Calculated properties

With r2SCAN, we obtain for a TaZn3(311) slab (Pm-3m) a work function Φ of 4.14 eV.
Calculations on a Dy2Ni2Cu(011) slab (Immm) (spin-paired calculation) with r2SCAN yield a work function Φ of 2.94 eV.
With r2SCAN, we obtain for the (113) surface of Pt5InSi (P4/mmm) a work function Φ of 5.02 eV.
With r2SCAN, we obtain for the (010) surface of Ti3VMo (P21/m) a work function Φ of 4.29 eV.
Calculations on an orthorhombic Ti3Sn(110) slab with r2SCAN yield a work function Φ of 4.41 eV.
With r2SCAN, we obtain for a Hf4Al3(10-11) slab (P6/mmm) a work function Φ of 3.93 eV.
Calculations on a La3Co4Si4(100) slab (Immm) with r2SCAN yield a work function Φ of 3.57 eV.
Calculations on the (123) surface of Mn5Co6Ga (Immm) with r2SCAN yield a work function Φ of 4.43 eV.